Calculated properties

| compound | system | functional | remark | energy change on adsorption of the intact reactant (negative if bound) [eV] | E(product) − E(separated reactants) [eV] |
|---|---|---|---|---|---|
| Si(100)-(2×1):H with one H per dimer atom | etch step (*Si)2(*SiH)SiH + H2O2(g) → (*Si)2SiH(OH) + *SiH(OH) (H2O2 breaking the Si-Si dimer bond; biaxially strained by -2%), 1.14 nm² surface cell | HSE06-D3(BJ)//r2SCAN+rVV10 | not checked against measurements | -0.21 | -5.09 |